crystal & system & method & remark & frequency of the lowest of three localized C vibrations with the host held fixed [cm-1] & intermediate of the three vibrational eigenfrequencies of the C atom in a static host [cm-1] & vibration frequency of the stiffest of the three carbon modes in a static host [cm-1] \\
\hline
one additional C atom incorporated in an amorphous Ta₃₆Si₁₄N₅₀ matrix & in one cell, at the most stable site, with nearby atoms Si 1.91, Ta 2.09, Ta 2.25, Ta 2.29, Ta 2.30 Å away & DFT (r2SCAN) & a learned potential made the glass & 399 & 624 & 659 \\